First-principles data

PbSi2Ge3 [Pmn2_1] by GGA-PBE => enthalpy of formation 0.16 eV atom⁻¹
Hf2TiN3 [Immm] by PET-MAD-S 1.6 (machine-learned potential) => enthalpy of formation -1.93 eV atom⁻¹
Ta2PdS6 [C2/m], isolated sheet, 1L by PET-OMAD-S (machine-learned potential) (remark: doubtful: it includes the strain energy of another functional's geometry) => enthalpy of formation -0.91 eV atom⁻¹
Ta2Sn4S10TeSe, isolated sheet by GGA-PBEsol => enthalpy of formation -0.57 eV atom⁻¹
Hf4ZrSe10 [P-3m1] by rev-vdW-DF2 => enthalpy of formation -1.35 eV atom⁻¹
Cs4BiNbBr3Cl9 [Cm] by GGA-PBE => enthalpy of formation -1.58 eV atom⁻¹
Na2LiSc3N3Cl3 [Cm] by GGA-PBEsol => enthalpy of formation -1.63 eV atom⁻¹
PbFBr [P4/nmm] by vdW-DF => enthalpy of formation -1.96 eV atom⁻¹
In4AsSb3 [Amm2] by GGA-PBEsol => enthalpy of formation -0.09 eV atom⁻¹
CsKAgSbCl6 [F-43m] by GGA-PBEsol => enthalpy of formation -1.31 eV atom⁻¹
Hf3CN2 [Immm] by AM05 (remark: doubtful: it includes the strain energy of another functional's geometry) => enthalpy of formation -1.61 eV atom⁻¹
InGaSeTe [P3m1] by PET-MAD-S 1.6+D3(BJ) (machine-learned potential) => enthalpy of formation -0.55 eV atom⁻¹
Al3PN2 [Cmc2_1] by MACE-MPA-0 (machine-learned potential) => enthalpy of formation -1.06 eV atom⁻¹
TiCrCN [R3m] by MACE-MPA-0 (machine-learned potential) (remark: not the ground state) => enthalpy of formation -0.78 eV atom⁻¹
Sr2MoRuO6 [I4/m] by GGA-PBEsol (remark: doubtful: it includes the strain energy of another functional's geometry) => enthalpy of formation -2.30 eV atom⁻¹
ellisite (Tl3AsS3) [R3m] by PET-MAD-S 1.6 (machine-learned potential) => enthalpy of formation -0.43 eV atom⁻¹
Hf2Co3GeSi3 [Amm2] by LDA (remark: doubtful: it includes the strain energy of another functional's geometry) => enthalpy of formation -0.53 eV atom⁻¹
Ga4AlPAs4 [I-4m2] by MACE-MPA-0 (machine-learned potential) => enthalpy of formation -0.39 eV atom⁻¹
tetragonal FeS, isolated sheet, 1L by PBE+rVV10L (remark: doubtful: it includes the strain energy of another functional's geometry) => enthalpy of formation -0.48 eV atom⁻¹
MgCd2Hg3O6 [Cm] by SevenNet-l3i5 (machine-learned potential) => enthalpy of formation -0.84 eV atom⁻¹
GdCoNi4 [Cmmm] by GGA-PBEsol => enthalpy of formation -0.25 eV atom⁻¹
SrZrAl2Ge2 [Imm2] by PET-OMAD-S (machine-learned potential) => enthalpy of formation -0.37 eV atom⁻¹
BaSrSi4 [C2221] by PET-MAD-S 1.6 (machine-learned potential) => enthalpy of formation -0.43 eV atom⁻¹
RuCo2NiSi8 [P2/m] by GGA-PBE => enthalpy of formation -0.40 eV atom⁻¹
Bi3SbTe6, isolated sheet by SevenNet-l3i5 (machine-learned potential) => enthalpy of formation -0.21 eV atom⁻¹
Ag4AlGa3O8 [R-3m] by WC => enthalpy of formation -1.48 eV atom⁻¹
Al2InGa3Sb6 [Cm] by LDA (remark: doubtful: it includes the strain energy of another functional's geometry) => enthalpy of formation -0.11 eV atom⁻¹
Pb3Zr2TiO9 [P3m1] by GGA-PBE (remark: doubtful: it includes the strain energy of another functional's geometry) => enthalpy of formation -2.40 eV atom⁻¹
LaTeO [Cmce] by GGA-PBE => enthalpy of formation -2.40 eV atom⁻¹
Nb4As3P [C2] by PET-MAD-S 1.6 (machine-learned potential) => enthalpy of formation -0.86 eV atom⁻¹
ullmannite-type PdSbTe by GGA-PBE => enthalpy of formation -0.37 eV atom⁻¹
Si2SnGe [P31m] by PET-MAD-S 1.6 (machine-learned potential) => enthalpy of formation 0.09 eV atom⁻¹